* orthorhombic Hf1 Nb6 Ta1 [Amm2, no. 38]: r2SCAN elastic constant (C44) 36.8 GPa, elastic constant (C55) 50.8 GPa, elastic constant (C66) 20.9 GPa
* monoclinic B2 Ca2 O6 Yb1 [C2/m, no. 12]: r2SCAN electrons per atom (filled shells, O 2p) 5.0, band centre from the Fermi level (filled shells, O 2p) -7.02 eV
* cubic Co1 Fe1 [Fd-3m, no. 227]: r2SCAN elastic constant (C11) 297 GPa, elastic constant (C12) 149 GPa, elastic constant (C44) 141 GPa
* tetragonal Ca1 La2 Pd4 Sb3 [P-4m2, no. 115], 121Sb nuclear gamma resonance (NGR) spectrum: r2SCAN mean isomer shift against InSb 1.88 mm/s
* cubic Cu7 O12 Sr1 [Im-3, no. 204]: r2SCAN states at the Fermi level per eV per atom of its element (Sr 4d) 0.016, states at the Fermi level per eV per atom of its element (Cu 3d) 0.33, states at the Fermi level per eV per atom of its element (O 2p) 0.46
* monoclinic Ir1 Te2 [C2, no. 5]: r2SCAN+rVV10 wavelength (dip in reflectance) 560 nm, reflectance (dip in reflectance) 47 %
* trigonal Ag2 Pt1 Y3 [P-3m1, no. 164]: r2SCAN interband ε2 (0.5 eV) 99, interband ε2 (0.75 eV) 48, interband ε2 (1 eV) 30, interband ε2 (1.25 eV) 16, interband ε2 (1.5 eV) 8.3, interband ε2 (2 eV) 6.0
* tetragonal B1 Ni4 P1 [P4/mmm, no. 123]: r2SCAN mean Bader basin volume (Ni) 10.5 Å³, mean Bader basin volume (B) 8.1 Å³, mean Bader basin volume (P) 12.8 Å³